First-principles data

Al4NiPtCu2 [#74] by DFT-PBEsol → formation energy -0.54 eV per atom
CuAgTa [#129] by TM (remark: doubtful: it includes the strain energy of another functional's geometry) → formation energy 0.09 eV per atom
FeTi2S4 [Fd-3m] by SevenNet-l3i5 (machine-learned potential) (remark: not the ground state) → formation energy -1.06 eV per atom
Al4Ni2CoZr [#123] by DFT (LDA) (remark: doubtful: it includes the strain energy of another functional's geometry) → formation energy -0.52 eV per atom
Nb5CN4 [#166] by DFT-PBEsol → formation energy -1.10 eV per atom
Sr4PSbICl [#2], P-1-type ordering by SevenNet-l3i5+D3(BJ) (machine-learned potential) → formation energy -1.57 eV per atom
MnFe3PtCo [Pmm2] by DFT (LDA) (remark: doubtful) → formation energy -0.03 eV per atom
Ga4InN2As3 [#160] by DFT (r2SCAN) → formation energy -0.10 eV per atom
CuCrTa2 [#123] by RPA@r2SCAN → formation energy 0.08 eV per atom
In2AsSb [#39] by DFT (r2SCAN) → formation energy -0.30 eV per atom
RuNb2 [#164] by revTPSS (remark: doubtful: it includes the strain energy of another functional's geometry) → formation energy -0.20 eV per atom
Ga3In2As5 [#44] by hybrid DFT (HSE06) → formation energy -0.41 eV per atom
Cs5KBi2 [P-6m2] by DFT-PBEsol → formation energy -0.38 eV per atom
Sn3CdO4 [#99] by rev-vdW-DF2 → formation energy -1.26 eV per atom
IrFeRh6 [#164] by DFT (r2SCAN) → formation energy -0.05 eV per atom
Ag5Y4Sr [#123] by N12 → formation energy -0.22 eV per atom